Simulation summary

Within r2SCAN + dilute-defect thermodynamics, Rh2Si (rhodium silicide) (No. 62) (0.2 at.% excess Rh) (remark: this method missed its lab check on diffusion in compounds) is found to have an E_a^eff (V_Rh, a axis, 300 °C), formation + migration of 3.43 eV, an E_a^eff (V_Si, a axis, 300 °C), formation + migration of 3.11 eV, an effective activation energy for diffusion along a via the Si antisite-vacancy pair at 300 °C (formation + migration) of 7.10 eV, a total effective diffusion barrier (formation + migration) for Rh_i along [100] at 300 °C of 4.23 eV and a total effective diffusion barrier (formation + migration) for Si_i along [100] at 300 °C of 5.64 eV.
RhSi (rhodium silicide) (No. 62) (0.2 at.% excess Rh) was studied in PBEsol + dilute-defect thermodynamics (remark: the same calculation in r2SCAN missed its lab check on diffusion in compounds; a lower path may exist), where its E_a^eff (V_Rh, a axis, 300 °C), formation + migration equals 6.40 eV, its effective activation energy for diffusion along a via the Rh antisite-vacancy pair at 300 °C (formation + migration) equals 1.82 eV, its effective activation energy for diffusion along a via the Si antisite-vacancy pair at 300 °C (formation + migration) equals 12.13 eV, its effective E_a of diffusion by the divacancy mechanism at 300 °C, a direction, sum of formation and migration energies equals 5.02 eV, its total effective diffusion barrier (formation + migration) for Rh_i along [100] at 300 °C equals 3.61 eV and its total effective diffusion barrier (formation + migration) for Si_i along [100] at 300 °C equals 6.04 eV.